## TaRhNi4 (space group F-43m), -2% (111) biaxial strain
PET-OMat-S (machine-learned potential) results
mean atomic volume: 12 Å^3/atom